First-principles data

According to PBEsol+D3, chalcopyrite AgGaSe2 (remark: doubtful: the gap is so narrow that the bands may be inverted) has a mean electron mass of 0.04 electron masses.
At the SevenNet-l3i5+D3(BJ) (machine-learned potential) level, ordered AlP0.5As0.5 in R3m (+1.5% uniaxial strain along [11-20], other dimensions held) shows a lowest optical phonon at the zone centre (negative if imaginary) of 87.67 cm⁻¹.
At the DFT (PBEsol) level, MgScTe2I in I-4m2 shows a density of 4.455 g/cm³, a mean distance to the nearest neighbour of 2.819 Å, a lattice constant a of 4.332 Å, a lattice constant c of 17.93 Å and a mean distance from the Te site to its 3 nearest neighbours of 2.762 Å.
At the DFT (PBEsol) level, InGa2N3 in Cm shows a volume of 12.7 Å³ per atom.
According to DFT (PBEsol), ordered KCl0.5Br0.5 in R-3m (+1% biaxial strain in the (0001) plane) has a lowest optical phonon at the zone centre (negative if imaginary) of 84.25 cm⁻¹.
According to DFT (PBE), InGa2AlO6 in Cm has a hole mass (harmonic mean over directions) of 3.464 m_e.
At the DFT-LDA level, tetragonal PbTiO3 in P4mm shows a hole mass (harmonic mean over directions) of 0.436 m_e.
According to DFT (PBEsol), Na2Be3S4 in P-6m2 (+1.2% biaxial strain in the (0001) plane) has a strain normal to the (0001) plane of -0.524 %.